Computed values

crystal  method  remark  result  experiment
CaSi/CdTe(001) metal-semiconductor junction  r2SCAN with HSE06 band edges  this method failed a lab check: a barrier's change between two contacts on one III–V crystal; this method failed a lab check: a barrier's change between two nitrides or other such compounds on Si or Ge  n-type Schottky barrier height 0.00309 eV; p-type Schottky barrier height 1.24 eV  -
Bi(0001) contact to GeSe(100)  r2SCAN+rVV10 with HSE06 band edges  this method failed a lab check: a barrier's change between two metals on one substrate  n-type Schottky barrier height 0.685 eV; p-type Schottky barrier height 0.647 eV  -
Li3PO4(110) covered by Cu(001)  r2SCAN+rVV10 with HSE06 band edges  -  n-type Schottky barrier height 4.26 eV  -
ML PdSe2/ZrSiS  r2SCAN+rVV10 with HSE06 band edges  this method failed a lab check: a barrier's change between two contacts, against spectra  n-type Schottky barrier height 1.10 eV; p-type Schottky barrier height 1.15 eV  -
Cu(110) contact to YF3(010)  r2SCAN+rVV10 with HSE06 band edges  this method failed a lab check: a barrier's change between two metals on one substrate  n-type Schottky barrier height 3.11 eV; p-type Schottky barrier height 7.21 eV  -
Bi(01-12) contact to Ba5Nb4O15(0001)  r2SCAN+rVV10 with HSE06 band edges  this method failed a lab check: a barrier's change between two metals on one substrate  n-type Schottky barrier height 1.33 eV; p-type Schottky barrier height 2.78 eV  -
ZrTe(10-10) contact to PbZrO3(001)  r2SCAN+rVV10 with HSE06 band edges  this method failed a lab check: a barrier's change between two metals on one substrate  n-type Schottky barrier height 2.30 eV; p-type Schottky barrier height 1.24 eV  -
film of amorphous Ga2O3 on GaN  r2SCAN with hybrid band edges  a learned potential made the glass; this method failed a lab check: barrier for electrons  conduction-band edge of the insulator above that of the semiconductor 0.447 eV  the interface of GaN with Ga2O3: conduction band offset = 0.1 eV (Ga2O3's edge is the higher, polycrystalline Ga2O3, by oxidation, XPS Kraut method)
WC(10-10) contact to AlSb(110)  r2SCAN+rVV10 with HSE06 band edges  this method failed a lab check: a barrier's change between two metals on one substrate  n-type Schottky barrier height 0.649 eV; p-type Schottky barrier height 0.905 eV  -
Ta2N(11-2-1) contact to SrMg2N2(10-11)  r2SCAN+rVV10 with HSE06 band edges  this method failed a lab check: a barrier's change between two metals on one substrate  n-type Schottky barrier height 0.673 eV; p-type Schottky barrier height 2.27 eV  -
LaSe(100) contact to BaO2(001)  r2SCAN+rVV10 with HSE06 band edges  this method failed a lab check: a barrier's change between two metals on one substrate  n-type Schottky barrier height 0.249 eV; p-type Schottky barrier height 3.61 eV  -
corundum-structured Al2O3(11−20) covered by TiN(001)  r2SCAN+rVV10 with HSE06 band edges  -  n-type Schottky barrier height 2.62 eV  -